HSE06 ΔSCF on r²SCAN+rVV10 geometries gives a surface O atom (bonded to Si, and to Hf of the adsorbate; 0.4 Å below the adsorbate-free surface's top heavy atom) beside the adsorbed product of the step O-Hf(NEtMe)3* + HCOOH → O-Hf(NEtMe)2(O2CH)* + HNEtMe (earlier: Hf(NEtMe)4 binds at O-H and loses NEtMe as HNEtMe) on α-cristobalite SiO2(101) surface with 4.9 single silanol groups per nm² (at a coverage of 0.61/nm²) (remark: its lab check passed, but had no case like this; the product may have lower forms) an O 1s binding energy (referenced to the vacuum level of the adsorbate-free surface, calibrated to one measured line) of 536.75 eV and an O 1s core-level shift with respect to the substrate line of -1.20 eV. PBEsol ΔSCF on r²SCAN+rVV10 geometries gives a surface O atom (bonded to Hf, and to Hf of the adsorbate; level with the adsorbate-free surface's top heavy atom) beside the adsorbed product of the step O-Hf(C5H5)(NMe2)2* + H2O → O-Hf(C5H5)(NMe2)(OH)* + HNMe2 (earlier: HfCp(NMe2)3 binds at O-H and loses NMe2 as HNMe2) on amorphous HfO2 surface with OH at an areal density of 6.7 nm⁻² (at a coverage of 0.84/nm²) (remark: its lab check passed, but had no case like this; one small patch, and a learned potential made the glass; the product may have lower forms) an O 1s binding energy (referenced to the vacuum level of the adsorbate-free surface, calibrated to one measured line) of 534.28 eV and an O 1s core-level shift with respect to the substrate line of -0.23 eV. r²SCAN ΔSCF on r²SCAN+rVV10 geometries predicts that an O atom (bonded to C; one of 3 alike) of intact adsorbed W(CO)6 on bare (0001) face of beta-Si3N4 (at a coverage of 0.67/nm²) (remark: its lab check passed, but had no case like this; the surface is metastable, as it has a lower form) has an O 1s binding energy (referenced to the vacuum level of the adsorbate-free surface, calibrated to one measured line) of 536.76 eV. PBEsol ΔSCF on r²SCAN geometries predicts that an added O atom (bonded to 6 Ti at 2.13 to 2.25 Å; 1.2 Å into the electrode from the electrode's outer plane that the polarization points towards) at O on N's site (1.2 Å into the electrode from the electrode's outer plane that the polarization points towards) in a stack of orthorhombic Hf0.5Zr0.5O2 capacitor with TiN(111) electrodes (remark: atoms' shifts narrowly missed their lab check; one small model of the interface; the stack's own moments are left out) has an O 1s CEBE (zero at E_F, scale calibrated to one measured line) of 531.87 eV.